Calculated properties

Within HSE06 on r2SCAN geometries, an In atom (bonded to 4 O and 1 H; to 5 O without the defect; 1.89 Å from the defect) at interstitial H (charge -1; as H on metal; nearest metals Zn at 1.7 Å, In at 1.9 Å, Zn at 2.7 Å, In at 2.9 Å and Ga at 3.3 Å) in amorphous InGaZnO4 (remark: such values missed their lab check, which had only other elements; a learned potential made the glass; usually not the lowest form at this charge; includes a lasting rearrangement of the glass) is found to have a quadrupole coupling constant C_Q of ¹¹⁵In of 256 MHz. Within r2SCAN+rVV10, the (011) surface of non-polar orthorhombic (Pbcn) Hf0.5Zr0.5O2 (with water at a chemical potential of -1.5 eV from a free molecule's energy at 0 K, lowest termination found) (remark: not checked against measurements) is found to have a surface energy of 1.94 J/m² and a water coverage of 0 H2O per nm². Within r2SCAN on HSE06 geometries, a pair made of a magnesium atom occupying a gallium lattice site and a nitrogen vacancy defect in GaN (charge state +1, total spin 1/2, point group approx. Cs) (remark: this charge is never the stable one) is found to have a total spin population on the Ga atoms of 0.53 electrons, a total spin population on the Mg atoms of 0.11 electrons and a total spin population on the N atoms of 0.36 electrons. Within DFT-r2SCAN, InN is found to have a frequency of the highest phonon mode of 18.1 THz, an orientation-averaged slow shear wave velocity of 2.69 km s⁻¹, a speed of sound of the fast TA branch averaged over all directions of 2.87 km s⁻¹ and a directionally averaged longitudinal sound velocity of 5.65 km s⁻¹.